First-principles data

- Ba1 Ca1 S2 (P63/mmc, no. 194): PBEsol cell volume per atom 26.4 A^3/atom
- Bi1 La2 O2 P1 Pd2 (P4mm, no. 99), at 10 GPa: HSE06 cell volume per atom 17.7 A^3/atom
- Cd3 Mg1 Te4 (Pmm2, no. 25): PBEsol cell volume per atom 34.0 A^3/atom
- Au2 Ge1 Si1 Sr2 (P4mm, no. 99): optB86b-vdW cell volume per atom 24.5 A^3/atom
- Al1 F9 Sc2 (P-3m1, no. 164): PET-MAD-S 1.6 (machine-learned potential) cell volume per atom 14.7 A^3/atom
- Co2 Hg1 Pt8 Zn1 (I4/mmm, no. 139): vdW-DF2 cell volume per atom 16.8 A^3/atom
- Au2 Cs3 P2 Rb1 (Pm, no. 6), +1.5% biaxial strain in the (001) plane: r2SCAN cell volume per atom 34.7 A^3/atom
- Be2 Cd2 S3 Se1 (R3m, no. 160): PBEsol cell volume per atom 19.9 A^3/atom
- Cd1 Cu2 Ge1 Se1 Te3 (Cm, no. 8), -0.75% biaxial strain in the (001) plane: r2SCAN cell volume per atom 27.0 A^3/atom
- GaGeO3 (P-31m): LDA cell volume per atom 12.1 A^3/atom
- Al1 Cd1 Sb1 Se1 (R3m, no. 160), -2% biaxial strain in the (0001) plane: MACE-MPA-0+D3(BJ) (machine-learned potential) cell volume per atom 27.8 A^3/atom
- Hf2 Pt1 S1 Se3 Te2 (Cm, no. 8): rVV10 cell volume per atom 25.9 A^3/atom